First-principles data

HfGeTi2O8 (space group P2), biaxially strained by +1.2% in the (001) plane by r²SCAN -> lattice parameter along the a axis 5.433 Å, lattice constant b 5.439 Å, c 5.548 Å, density ρ 5.510 g/cm3, average nearest-neighbor distance 1.930 Å, minimum distance from Ge to its nearest neighbors 1.893 Å
Zr3Si3N8 (space group R3), -1% uniaxial strain along [0001] by PBE -> lattice parameter along the a axis 9.327 Å, c 6.679 Å, density ρ 4.653 g/cm3, average nearest-neighbor distance 1.812 Å, minimum distance from Si to its nearest neighbors 1.712 Å, d_max from Si to its first coordination shell 1.838 Å
ZnInAlO4 (space group Imma) by r²SCAN -> lattice parameter along the a axis 5.903 Å, lattice constant b 6.120 Å, c 8.571 Å, density ρ 5.816 g/cm3, average nearest-neighbor distance 1.970 Å, minimum distance from O to its nearest neighbors 1.912 Å
HfNi2Si2 (space group I4/mmm), at 3 GPa by PBE -> lattice parameter along the a axis 3.729 Å, c 9.652 Å, density ρ 8.713 g/cm3, average nearest-neighbor distance 2.379 Å, minimum distance from Ni to its nearest neighbors 2.255 Å, d_max from Ni to its first coordination shell 2.255 Å
WPtS2Se2 (space group C2/m), under 1 GPa pressure by r2SCAN+rVV10 -> lattice parameter along the a axis 12.34 Å, lattice constant b 3.470 Å, c 6.314 Å, density ρ 8.289 g/cm3, average nearest-neighbor distance 2.437 Å, minimum distance from Pt to its nearest neighbors 2.409 Å
Zn5S2Se2Te (space group R3m) by PBE -> lattice parameter along the a axis 4.037 Å, c 49.59 Å, density ρ 4.816 g/cm3, average nearest-neighbor distance 2.428 Å, minimum distance from S to its nearest neighbors 2.341 Å, d_max from S to its first coordination shell 2.435 Å
Ta2WCN2 (space group P-6m2) by PBEsol -> lattice parameter along the a axis 2.928 Å, c 8.602 Å, density ρ 15.23 g/cm3, average nearest-neighbor distance 2.186 Å
NbZrTi2Si4 (space group Pmmm), +2.4% [001] uniaxial strain by PBEsol -> lattice parameter along the a axis 3.590 Å, lattice constant b 4.417 Å, c 7.767 Å, density ρ 5.289 g/cm3, average nearest-neighbor distance 2.613 Å, minimum distance from Nb to its nearest neighbors 2.696 Å
Hf2CrN3 (space group P-6m2), under 4 GPa pressure by LDA -> lattice parameter along the a axis 2.902 Å, c 8.270 Å, density ρ 12.42 g/cm3, average nearest-neighbor distance 2.137 Å, average distance from the Hf site to its 6 nearest neighbors 2.228 Å
Ta4WC5 (space group I4/m), +4.5% [001] uniaxial strain by PBE -> lattice parameter along the a axis 6.994 Å, c 4.653 Å, density ρ 14.12 g/cm3, average nearest-neighbor distance 2.200 Å, minimum distance from Ta to its nearest neighbors 2.196 Å, d_max from Ta to its first coordination shell 2.327 Å
PtPdSi2 (space group Pmc2_1) by LDA -> lattice parameter along the a axis 3.546 Å, lattice constant b 5.946 Å, c 5.521 Å, density ρ 10.20 g/cm3, average nearest-neighbor distance 2.413 Å
CuAu-ordered GaAlN2 by PBE -> lattice parameter along the a axis 3.170 Å, c 4.466 Å, density ρ 4.615 g/cm3, average nearest-neighbor distance 1.924 Å